DFT results

FeSeO3F in P21/c / r²SCAN+U shifted to the HSE06 gap / refractive index at long wavelengths 1.95 / electronic permittivity 3.80 / refractive index at 589 nm 2.02 / birefringence at long wavelengths 0.173 / birefringence at 589 nm 0.202 / Abbe number 18
AgBaTe2Se4 in I-42m / r²SCAN+rVV10 / unscreened plasma energy of free electrons 4.12 eV / least unscreened plasma energy over polarisations 1.90 eV / lowest plasmon 14.27 eV / plasmonic quality −ε1/ε2 at 633 nm 0.24 / sunlight absorbed by an opaque piece 52 % / daylight through a 10 nm film 54 %
MgGaRhO4 (magnesium gallium rhodium oxide) in Imma / DFT-HSE06 / theoretical band gap 2.6 eV
BaRh2Cu in R-3m / DFT-r2SCAN / mean interband ε2 from 800 to 2500 nm 34
ZrPd4Zn3 intermetallic in R-3m / DFT-r2SCAN / states at the Fermi level 0.41 per eV per atom
Hf3IrGa3 intermetallic in Cmcm / DFT-r2SCAN / energy of formation -0.7 eV/atom
sodium tetrachlorocobaltate in Pnma / r²SCAN+U / bulk over shear modulus 2.30 / longitudinal sound speed 3.62 km/s / transverse sound speed 1.90 km/s / mean sound speed 2.12 km/s / Debye temperature 216 K / minimum lattice thermal conductivity 0.48 W/(m K)
La2Pt3Ge (lanthanum platinum germanide) in Fmmm / DFT-r2SCAN / width of hyperbolic range 0.00 eV / mean interband ε2 from 800 to 2500 nm 46